Simulation summary

formula	symmetry	case	method	remark	result
HfTi2S2Se4	P3m1	-	LDA	-	density of states within about 0.2 eV of the Fermi level 0.239 states/eV per atom
tetragonal Ti5Co	#123	-	r2SCAN	doubtful: the cells may be in different spin or electronic states, so their differences needn't come from the stated change	density of states within about 0.2 eV of the Fermi level 1.128 states/eV per atom
hexagonal YNiCu	#187	-	HISS	-	density of states within about 0.2 eV of the Fermi level 0.470 states/eV per atom; mean Fermi velocity 5.600 10⁵ m/s
Ti2CP	P63/mmc	-	r2SCAN	-	density of states within about 0.2 eV of the Fermi level 0.542 states/eV per atom
orthorhombic AgGeNO	#59	-	SCAN	-	density of states within about 0.2 eV of the Fermi level 0.145 states/eV per atom
orthorhombic La4CuIn3	#25	[010] axis strained by +1%, remaining dimensions unchanged	r2SCAN+D3(BJ)	-	density of states within about 0.2 eV of the Fermi level 0.812 states/eV per atom; energy relative to the unstrained cell 0.648 meV/atom; uniaxial stress, positive in tension 0.685 GPa
BaWAs3	C2/m	at 3 GPa	LDA	-	density of states within about 0.2 eV of the Fermi level 0.355 states/eV per atom
monoclinic La2CoRh2Ni	#12	+0.8% [010] uniaxial strain	TM	-	density of states within about 0.2 eV of the Fermi level 0.770 states/eV per atom
trigonal Ta4W2Ti3	#164	fixed Ta4W2Mo3 cell	rev-vdW-DF2	-	density of states within about 0.2 eV of the Fermi level 1.411 states/eV per atom
tetragonal ErZrTi2P2	#107	-	HSE06	-	density of states within about 0.2 eV of the Fermi level 0.892 states/eV per atom; spin polarisation near the Fermi level -65.01 %; largest spin moment on one atom 2.646 μB
orthorhombic Hf2MnVPt4	#65	-	PBEsol	doubtful	density of states within about 0.2 eV of the Fermi level 0.871 states/eV per atom; spin polarisation near the Fermi level -20.53 %; largest spin moment on one atom 3.316 μB
Ir6Ge2Si	P-6	-	PBEsol	-	density of states within about 0.2 eV of the Fermi level 0.967 states/eV per atom
D022 niobium trialuminide	#139	[100] axis strained by -1.5%, remaining dimensions unchanged	MS-B86bl	-	density of states within about 0.2 eV of the Fermi level 0.151 states/eV per atom; mean Fermi velocity 2.937 10⁵ m/s; energy relative to the unstrained cell 3.025 meV/atom; uniaxial stress, positive in tension -3.915 GPa
cubic ScIr2In	#225	-	PBEsol	-	density of states within about 0.2 eV of the Fermi level 0.195 states/eV per atom; mean Fermi velocity 4.212 10⁵ m/s; Drude plasma energy (mean over directions) 2.755 eV; resistivity times mean free path, ρλ (mean over directions) 45.57 10⁻¹⁶ Ω m²
γ-titanium monoaluminide	-	-	r2SCAN+SOC	-	density of states within about 0.2 eV of the Fermi level 0.792 states/eV per atom; mean Fermi velocity 4.107 10⁵ m/s; Drude plasma energy (mean over directions) 4.983 eV; Drude plasma energy (in the basal plane) 5.182 eV; Drude plasma energy (along c) 4.561 eV; resistivity times mean free path, ρλ (mean over directions) 9.186 10⁻¹⁶ Ω m²
hexagonal TiMoSe4	#187	-	LDA	-	density of states within about 0.2 eV of the Fermi level 0.279 states/eV per atom
tetragonal Sn7Sb	#121	-	r2SCAN	-	density of states within about 0.2 eV of the Fermi level 0.467 states/eV per atom
BaPdSb	P-6m2	-	HSE06	-	density of states within about 0.2 eV of the Fermi level 0.428 states/eV per atom; mean Fermi velocity 6.570 10⁵ m/s
trigonal Sc2LiGa3	#156	-	HISS	-	density of states within about 0.2 eV of the Fermi level 0.175 states/eV per atom
IrRu	Pmmn	-	r2SCAN+rVV10	-	density of states within about 0.2 eV of the Fermi level 0.855 states/eV per atom; Drude plasma energy (mean over directions) 9.690 eV; resistivity times mean free path, ρλ (mean over directions) 4.169 10⁻¹⁶ Ω m²
TiMoS3Se	P3m1	+1.5% uniaxial strain along [11-20]	GFN1-xTB (tight binding)	doubtful: it relaxed to a cell whose proportions differ from the given one's by over 8%	density of states within about 0.2 eV of the Fermi level 0.692 states/eV per atom; energy relative to the unstrained cell 1.469 meV/atom; uniaxial stress, positive in tension 1.684 GPa
rhombohedral BaAgZnIn	#160	-	r2SCAN+rVV10	-	density of states within about 0.2 eV of the Fermi level 0.718 states/eV per atom; mean Fermi velocity 4.066 10⁵ m/s
tetragonal hafnium diantimonide	#129	-	OFR2	-	density of states within about 0.2 eV of the Fermi level 0.373 states/eV per atom
trigonal VWSe3Te	#156	fixed TaWSe3Te cell	rVV10	-	density of states within about 0.2 eV of the Fermi level 0.183 states/eV per atom; spin polarisation near the Fermi level -56.81 %; largest spin moment on one atom 0.896 μB